First-principles data

chemisorbed O atom on cyclopentadienyl-modified Mo(321) (2.4 ligands/nm²), slab area 1.67 × 10⁻¹⁴ cm² per cell / rev-vdW-DF2 (remark: this method missed its lab check on clean surfaces; the layer has a lower arrangement that the search missed; the clean surface's cell may differ in width) / change in adsorption energy relative to the clean surface (positive = weaker binding): 0.08 eV
CHOH adsorbed on Rh(211) precovered with 2.8 CH2CHCH2 per nm², 1.07 nm² cell / rev-vdW-DF2 (remark: this method missed its lab check on clean surfaces; an adsorbed state may be short-lived) / change in adsorption energy relative to the clean surface (positive = weaker binding): 0.42 eV
HI on the Ru(0001) surface at a trimethylenemethane precoverage of 2.9 nm⁻², 1.02 nm² cell, tmm: trimethylenemethane / rev-vdW-DF2 (remark: this method missed its lab check on clean surfaces; an adsorbed state may be short-lived; it binds differently on the clean surface) / change in adsorption energy relative to the clean surface (positive = weaker binding): 0.57 eV
chemisorbed O atom on cyclopentadienyl-modified Ir(211) (1.6 ligands/nm²), slab area 1.82 × 10⁻¹⁴ cm² per cell / RPBE//rev-vdW-DF2 (remark: the same calculation in rev-vdW-DF2 missed its lab check on clean surfaces; the clean surface's cell may differ in width) / change in adsorption energy relative to the clean surface (positive = weaker binding): 0.03 eV